Simulation summary

When W2V2BC3 (space group Cm, monoclinic) is calculated with SCAN (remark: doubtful: it includes the strain energy of another functional's geometry), the energy of mixing from VWB2 and VWC2 in the Amm2 structure is 346.2 meV/atom.
We ran PET-OMAD-S (machine-learned potential) on WVBC (space group Pm, monoclinic) (remark: doubtful: the cell and its end members may not have kept one structure) and found that its energy of mixing from VWB2 and VWC2 in the Amm2 structure is 178.0 meV/atom.